First-principles data

[DFT (r2SCAN)] monoclinic OPtS3Ti (space group #8): volume = 18.4 Å³ per atom
[hybrid DFT (HSE06)] monoclinic AuInNiSn (space group #12), (010) face, 10.3 Å film: work function = 4.50 eV
[hybrid DFT (HSE06)] orthorhombic ordered Ta0.5Nb0.5Mo (space group #35), (010) face, 6.9 Å film: calculated band gap = 0.00 eV
[DFT (PBEsol)] LaPt3B (space group P4mm): elastic constant C33 = 270.4 GPa, elastic constant C44 = 58.61 GPa, Poisson's ratio (Hill average) = 0.340
[HSE06+D3] monoclinic ordered SnS0.4Se1.6 (space group #12): lattice constant a = 14.28 Å, lattice constant b = 3.782 Å, lattice constant c = 14.48 Å, density = 5.476 g/cm³, mean distance to the nearest neighbour = 2.644 Å, β of the conventional cell = 91.84 °
[PET-OMat-S (machine-learned potential)] orthorhombic B4Fe (space group #58), Cu substituting for Fe, 1 in 8: substitution energy = 3.33 eV
[MS-PBEl] Mg3Y3Au2Ga (space group P-62m), (10-10) surface, 19.7 Å film: work function = 3.20 eV
[MVS] Y8As4PSe3 (space group R-3m), neutral As-on-Se antisite, 32-atom cell: density of states within about 0.4 eV of the Fermi level = 0.244 states/eV per atom
[PBEsol+DMFT] trigonal Co3HfZr2 (space group #164): largest lasting moment of a d shell in the paramagnet = 0.454 μB, largest instantaneous moment of a d shell = 1.482 μB, mass enhancement of the quasiparticles = 1.645
[DFT (r2SCAN)] tetragonal Co3FeIr4 (space group #139): lattice constant a = 3.803 Å, lattice constant c = 14.19 Å
[MACE-MPA-0 (machine-learned potential)] rhombohedral Al2Ga3P4Sb (space group #160): bulk modulus = 76 GPa
[SCAN+rVV10] tetragonal CuMg2Sc2 (space group #139), neutral Mg self-interstitial, 25-atom cell, from the pure elements (remark: doubtful: it includes the strain energy of another functional's geometry): formation energy = 1.92 eV
[PET-MAD-S 1.6 (machine-learned potential)] AuSnAs (space group P1), neutral As-on-Au antisite, 36-atom cell, from the pure elements: formation energy = 1.12 eV
[DFT (r2SCAN)] tetragonal Cr4GaS8Zn (space group #119): density of states within about 0.4 eV of the Fermi level = 0.337 states/eV per atom, spin polarisation near the Fermi level = 53.98 %, largest spin moment on one atom = 2.975 μB
[DFT (PBEsol)] tetragonal MoNTi (space group #129): elastic constant C33 = 473.4 GPa, elastic constant C44 = 99.08 GPa, Poisson's ratio (Hill average) = 0.295, longitudinal speed of sound in a polycrystal = 7.584 km/s, transverse speed of sound in a polycrystal = 4.086 km/s, elastic Debye temperature = 600.3 K
[DFT (PBEsol)] rhombohedral ordered ZnS0.75Te0.25 (space group #160), (11-20) face, 3.9 Å film: surface energy = 0.30 J/m²
[PET-OMAD-S (machine-learned potential)] monoclinic ScTe3Y (space group #11), (010) face, 4.2 Å film: surface energy = 0.45 J/m²
[BLYP] orthorhombic Au2CsP (space group #63), (010) face, 14.4 Å film (remark: doubtful: it includes the strain energy of another functional's geometry): surface energy = 0.16 J/m²
[DFT (r2SCAN)] monoclinic Ni6PtZn2 (space group #12): formation energy = -0.13 eV per atom
[rVV10] Mo3S2SeTe3 (space group Cm), sheet, 1 layer (remark: doubtful): electron affinity = 4.31 eV
[HISS] W2Mo2Ru10AgIr (space group Imm2): volume = 13.8 Å³ per atom
[DFT (PBEsol)] orthorhombic As3CsK (space group #69): highest zone-centre vibration of the computed cell = 283.6 cm⁻¹
[HISS] L21 AlCu2Ti, Ni substituting for Cu, 1 in 16: density of states within about 0.4 eV of the Fermi level = 0.285 states/eV per atom
[DFT (PBEsol)] hexagonal Pd5Pt (space group #187), (11-20) face, 8.2 Å film: work function = 4.98 eV
[DFT (r2SCAN)] Ta4AlC3 (space group P63/mmc), Au substituting for Ta (6-fold site), 12.5% Au: density of states within about 0.4 eV of the Fermi level = 0.309 states/eV per atom
[DFT (r2SCAN)] triclinic Cd3Hg2STe4 (space group #1): mean electron effective mass = 0.04 electron masses
[DFT-LDA] BaPdS2 (space group Cmcm), (110) surface, 11.3 Å film (remark: doubtful: it includes the strain energy of another functional's geometry): surface energy = 0.45 J/m²
[hybrid DFT (HSE06)] orthorhombic Mo2NbW (space group #71): calculated band gap = 0.00 eV
[r2SCAN+SOC] trigonal AlF6LiRb2 (space group #164), (11-20) face, 11.7 Å film: ionization potential = 7.61 eV
[DFT (PBEsol)] tetragonal Cu2Ga2Y (space group #139), Sc substituting for Y, 1 in 5: density of states within about 0.4 eV of the Fermi level = 0.492 states/eV per atom
[DFT (PBEsol)] tetragonal In2MgPo4 (space group #121): elastic constant C44 = 15.22 GPa, Poisson's ratio (Hill average) = 0.316, longitudinal speed of sound in a polycrystal = 2.467 km/s, transverse speed of sound in a polycrystal = 1.280 km/s, elastic Debye temperature = 128.0 K
[AK13] B-type Sc2O3 (space group C2/m), Se substituting for O (site 3 of 5), 1 in 27: calculated widest gap near the Fermi level = 3.331 eV, calculated gap between filled and empty levels = 3.331 eV [observed: undoped Sc2O3 (bixbyite, Ia-3): band gap = 6.3 eV]